| crystal | symmetry | theory | remark | result | experiment |
|---|---|---|---|---|---|
| sodium magnesium trifluoride (NaMgF3) | Cmcm, #63 | PBEsol | - | minimum optical phonon frequency ω_min at the Γ point (imaginary modes negative) 103.7 1/cm; relative permittivity εr (electronic contribution, averaged over directions) 1.977; mean long-wavelength refractive index 1.406 | NaMgF3 (neighborite, Pnma): refractive index = 1.364 (at 589 nm, mean index) |
| half-Heusler TaFeSb | - | r2SCAN | - | minimum optical phonon frequency ω_min at the Γ point (imaginary modes negative) 181.9 1/cm | - |
| Ir1 O6 Ru1 V2 | R3, #146 | PET-OMat-S (machine-learned potential) | - | minimum optical phonon frequency ω_min at the Γ point (imaginary modes negative) 172.6 1/cm | - |
| PrB6 | Pm-3m | PBEsol | not the ground state | minimum optical phonon frequency ω_min at the Γ point (imaginary modes negative) 168.5 1/cm | - |